{"compound": "a-In-Ga-O (cation ratio In:Ga = 2:1)", "system": "O atom (bonded to 2 In and 1 Ga; 3.25 Å from the defect) at an O vacancy (charge +2; the missing O was bonded to 3 In; nearest metals In at 2.3 Å, In at 2.6 Å, Ga at 2.9 Å, In at 3.3 Å and Ga at 3.4 Å)", "method": "r²SCAN", "remark": "not checked against measurements; a learned potential made the glass; without the cell's charged background, about 0.2 eV higher per unit of positive charge; with the core hole its sign may differ", "initial-state O 1s binding-energy shift (relative to its element's mean in the defect-free film) [eV]": -0.39, "initial-state O 1s binding-energy shift (relative to the same atom without the defect) [eV]": 0.02}
{"compound": "a-Ga-Zn-O (cation ratio Ga:Zn = 1:1)", "system": "O atom (bonded to 2 Ga and 1 Zn; 3.75 Å from the defect) at an O vacancy (charge +2; the missing O was bonded to 1 Ga and 2 Zn; nearest metals Zn at 2.5 Å, Zn at 2.5 Å, Ga at 2.8 Å, Ga at 3.1 Å and Ga at 3.4 Å)", "method": "r²SCAN", "remark": "not checked against measurements; a learned potential made the glass; includes a lasting rearrangement of the glass; without the cell's charged background, about 0.2 eV higher per unit of positive charge; with the core hole its sign may differ", "initial-state O 1s binding-energy shift (relative to its element's mean in the defect-free film) [eV]": 0.28, "initial-state O 1s binding-energy shift (relative to the same atom without the defect) [eV]": 0.02}
{"compound": "a-In-Ga-O (cation ratio In:Ga = 1:2)", "system": "O atom (bonded to 1 In and 3 Ga; 2.52 Å from the defect) at an O vacancy holding one H (charge +1; as H on metal; the missing O was bonded to 1 In and 2 Ga; nearest metals Ga at 1.9 Å, In at 2.3 Å, Ga at 2.5 Å, Ga at 2.8 Å and Ga at 3.5 Å)", "method": "r²SCAN", "remark": "not checked against measurements; a learned potential made the glass; without the cell's charged background, about 0.2 eV higher per unit of positive charge; with the core hole its sign may differ", "initial-state O 1s binding-energy shift (relative to its element's mean in the defect-free film) [eV]": 0.22, "initial-state O 1s binding-energy shift (relative to the same atom without the defect) [eV]": 0.16}
{"compound": "a-In-Zn-O (cation ratio In:Zn = 5:1)", "system": "O atom (bonded to 3 In; 2.43 Å from the defect) at interstitial H (charge +1; as a hydroxyl; nearest metals Zn at 2.4 Å, In at 2.7 Å, In at 2.8 Å, In at 3.0 Å and In at 3.5 Å)", "method": "r²SCAN", "remark": "not checked against measurements; a learned potential made the glass; without the cell's charged background, about 0.2 eV higher per unit of positive charge; with the core hole its sign may differ", "initial-state O 1s binding-energy shift (relative to its element's mean in the defect-free film) [eV]": -0.22, "initial-state O 1s binding-energy shift (relative to the same atom without the defect) [eV]": 0.07}
{"compound": "a-InGaZnO (In:Ga:Zn = 3:1:1)", "system": "O atom (bonded to 4 In; 3.41 Å from the defect) at an O vacancy (charge 0; the missing O was bonded to 2 In and 1 Ga; nearest metals In at 1.6 Å, Ga at 1.7 Å, In at 2.2 Å, In at 3.1 Å and Zn at 3.5 Å)", "method": "r²SCAN", "remark": "not checked against measurements; a learned potential made the glass; with the core hole its sign may differ", "initial-state O 1s binding-energy shift (relative to its element's mean in the defect-free film) [eV]": -0.01, "initial-state O 1s binding-energy shift (relative to the same atom without the defect) [eV]": -0.13}
{"compound": "a-Ga-Zn-O (cation ratio Ga:Zn = 1:2)", "system": "O atom (bonded to 4 Zn; 2.88 Å from the defect) at an O vacancy (charge 0; the missing O was bonded to 1 Ga and 3 Zn; nearest metals Zn at 1.4 Å, Zn at 1.8 Å, Zn at 1.8 Å, Ga at 3.2 Å and Zn at 3.2 Å)", "method": "r²SCAN", "remark": "not checked against measurements; a learned potential made the glass; includes a lasting rearrangement of the glass; with the core hole its sign may differ", "initial-state O 1s binding-energy shift (relative to its element's mean in the defect-free film) [eV]": -0.65, "initial-state O 1s binding-energy shift (relative to the same atom without the defect) [eV]": -0.31}
{"compound": "amorphous Ga2O3", "system": "O atom (bonded to 2 Ga; 2.67 Å from the defect) at interstitial H (charge -1; as a hydroxyl; nearest metals Ga at 2.3 Å, Ga at 2.3 Å, Ga at 2.4 Å, Ga at 2.5 Å and Ga at 2.9 Å)", "method": "r²SCAN", "remark": "not checked against measurements; a learned potential made the glass; metals trap two of the electrons; includes a lasting rearrangement of the glass; without the cell's charged background, about 0.2 eV higher per unit of positive charge; with the core hole its sign may differ", "initial-state O 1s binding-energy shift (relative to its element's mean in the defect-free film) [eV]": -0.24, "initial-state O 1s binding-energy shift (relative to the same atom without the defect) [eV]": 0.12}
{"compound": "a-In-Ga-O (cation ratio In:Ga = 1:1)", "system": "O atom (bonded to 2 In and 1 Ga; 2.73 Å from the defect) at two interstitial H from a split H2 (charge 0; as one H on metal and a hydroxyl; the metals nearest to either H are In at 1.8 Å, Ga at 2.3 Å, In at 2.7 Å, In at 2.7 Å and In at 2.8 Å)", "method": "r²SCAN", "remark": "not checked against measurements; a learned potential made the glass; with the core hole its sign may differ", "initial-state O 1s binding-energy shift (relative to its element's mean in the defect-free film) [eV]": -0.13, "initial-state O 1s binding-energy shift (relative to the same atom without the defect) [eV]": 0.03}
{"compound": "a-InGaZnO (In:Ga:Zn = 1:3:2)", "system": "O atom (bonded to 1 In, 1 Ga and 1 Zn; 3.76 Å from the defect) at interstitial H (charge +1; as a hydroxyl; nearest metals Ga at 2.4 Å, Zn at 2.6 Å, In at 3.0 Å, Ga at 3.1 Å and Zn at 3.3 Å)", "method": "r²SCAN", "remark": "not checked against measurements; a learned potential made the glass; without the cell's charged background, about 0.2 eV higher per unit of positive charge; with the core hole its sign may differ", "initial-state O 1s binding-energy shift (relative to its element's mean in the defect-free film) [eV]": -0.15, "initial-state O 1s binding-energy shift (relative to the same atom without the defect) [eV]": -0.06}
{"compound": "a-Ga-Zn-O (cation ratio Ga:Zn = 1:5)", "system": "O atom (bonded to 1 Ga and 3 Zn; 3.28 Å from the defect) at interstitial H (charge -1; as a hydroxyl; nearest metals Zn at 2.4 Å, Zn at 2.5 Å, Zn at 2.6 Å, Zn at 2.6 Å and Zn at 2.8 Å)", "method": "r²SCAN", "remark": "not checked against measurements; a learned potential made the glass; it may ionize in a larger cell; metals trap two of the electrons, and in HSE06 such forms are almost never as stable as charge +1; includes a lasting rearrangement of the glass; without the cell's charged background, about 0.2 eV higher per unit of positive charge; with the core hole its sign may differ", "initial-state O 1s binding-energy shift (relative to its element's mean in the defect-free film) [eV]": 0.03, "initial-state O 1s binding-energy shift (relative to the same atom without the defect) [eV]": -0.03}
{"compound": "a-In2O3", "system": "O atom (bonded to 4 In; to 3 In without the defect; 2.87 Å from the defect) at an O vacancy holding one H (charge -1; as H on metal; the missing O was bonded to 4 In; nearest metals In at 1.9 Å, In at 2.2 Å, In at 2.4 Å, In at 2.4 Å and In at 3.4 Å)", "method": "r²SCAN", "remark": "not checked against measurements; a learned potential made the glass; it may ionize in a larger cell; metals trap two of the electrons, and in HSE06 such forms are almost never as stable as charge +1; includes a lasting rearrangement of the glass; without the cell's charged background, about 0.2 eV higher per unit of positive charge; with the core hole its sign may differ", "initial-state O 1s binding-energy shift (relative to its element's mean in the defect-free film) [eV]": -0.39, "initial-state O 1s binding-energy shift (relative to the same atom without the defect) [eV]": 0.21}
{"compound": "a-InGaZnO (In:Ga:Zn = 1:1:4)", "system": "O atom (bonded to 1 In, 1 Ga and 1 Zn; 3.23 Å from the defect) at an O vacancy holding one H (charge +1; as H on metal; the missing O was bonded to 2 In and 2 Zn; nearest metals In at 1.9 Å, Zn at 2.0 Å, Zn at 2.2 Å, In at 3.0 Å and Ga at 3.0 Å)", "method": "r²SCAN", "remark": "not checked against measurements; a learned potential made the glass; without the cell's charged background, about 0.2 eV higher per unit of positive charge; with the core hole its sign may differ", "initial-state O 1s binding-energy shift (relative to its element's mean in the defect-free film) [eV]": 0.26, "initial-state O 1s binding-energy shift (relative to the same atom without the defect) [eV]": 0.61}